Computed values

With GGA-PBEsol, we obtain for P on the O site in α-beryllium oxide (electrically neutral, paramagnetic with 1 unpaired e⁻) (remark: its small supercell probably lowers the symmetry; from a small supercell, whose images affect the defect strongly; rough, as an atom is too loosely held to be harmonic) a bond-stretching force constant k between P and its nearest Be neighbor of 13.5 eV/Å², a radial P–Be force constant kr (2nd closest neighbouring Be atom) of 12.5 eV/Å², a k_stretch(P–Be) for the 3rd nearest Be of 7.8 eV/Å² and a bond-stretching force constant k between P and its 4th closest Be atom of 8.7 eV/Å².